When an In atom (bonded to 5 O; 3.22 Å from the defect) at an O vacancy (charge +2; the missing O was bonded to 4 In; nearest metals In at 2.3 Å, In at 2.5 Å, In at 2.6 Å, In at 2.9 Å and In at 3.2 Å) in amorphous In-Ga-Zn oxide (In:Ga:Zn = 3:2:1) is calculated with LAK on r2SCAN geometries (remark: such values missed their lab check, which had only other elements; a learned potential made the glass), the quadrupole coupling C_Q of ¹¹⁵In is 114 MHz.
We ran HSE06-D3(BJ) on r2SCAN+rVV10 geometries on a heterobilayer of ZrSSe over PtSe2, stacked AbC BaC, with atomic planes Se, Zr, S from the bottom up in the upper layer (sites lettered from the bottom, anions in capitals, strained to a common lattice) (remark: not checked against measurements) and found that its electrostatic potential step (vacuum above minus below) is 36.7 mV.
We ran r2SCAN+rVV10 on the band of the symmetric Hf-Cl stretch of Cl bonded to Hf and Rh (one mode per cell) at the reacting site after the step HfCl4 → HfCl3* + Cl* on Rh(111) with no preadsorbed species (1.0 nm² cell) (remark: such values missed their lab check in r2SCAN+rVV10; noisy force constants; the product may have lower forms) and found that its harmonic wavenumber is 312 cm-1.
When the Ta-N pair (Ta on Mo's site and interstitial N) in Mo (Im-3m) (108-site supercell, 2.19 Å apart, sharing 4 host neighbours, N beside 5 Mo) is calculated with PBEsol on rescaled r2SCAN geometries (remark: not checked against measurements), the binding energy (positive if they attract) is 0.237 eV.
When a substitutional Au impurity at the Al site in AlN (net spin 2 μB at charge +2 and 3 μB at charge +1) is calculated with r2SCAN (remark: one charge would lose its carrier to a band), the mass-weighted displacement ΔQ between the charge states (+2/+1) is 2.58 amu^½ Å and the largest displacement of an atom between the charge states (+2/+1) is 0.20 Å.
When an O atom (bonded to 4 In; 3.94 Å from the defect) at interstitial H (charge -1; as a hydroxyl; nearest metals In at 2.6 Å, In at 2.6 Å, Zn at 2.8 Å, In at 2.9 Å and Zn at 3.1 Å) in a-InGaZnO (In:Ga:Zn = 2:1:2) is calculated with r2SCAN (remark: not checked against measurements; a learned potential made the glass; it may ionize in a larger cell; metals trap two of the electrons, and in HSE06 such forms are almost never as stable as charge +1; without the cell's charged background, about 0.2 eV higher per unit of positive charge; with the core hole its sign may differ), the initial-state O 1s binding-energy shift (relative to its element's mean in the defect-free film) is 0.19 eV and the initial-state O 1s binding-energy shift (relative to the same atom without the defect) is 0.03 eV.
We ran DD-r2SCAN on a pair made of a Si antisite on the Hf site and a Hf vacancy in tetragonal HfSiO4 (I4_1/amd) (in its lowest form at each charge) (remark: not checked against measurements) and found that its lowest principal value of the elastic dipole (positive if it expands the crystal) (charge -2, Fermi level at the valence band top) is 1.8 eV, its middle principal value of the elastic dipole (positive if it expands the crystal) (charge -2, Fermi level at the valence band top) is 12.3 eV and its highest principal value of the elastic dipole (positive if it expands the crystal) (charge -2, Fermi level at the valence band top) is 26.0 eV.
We ran DD-PBE0 on HSE06 geometries on a Ga antisite on the P site in GaP (charge -1, spin 1/2, about Cs symmetry, nucleus: P with 4 Ga at 2.35 to 2.37 Å, 3.97 Å from the atom with the most spin) (remark: the isotropic part lacks core polarization) and found that its isotropic ³¹P hyperfine coupling a is 33.8 MHz and its axial ³¹P hyperfine coupling b (A∥ = a + 2b) is 11.7 MHz.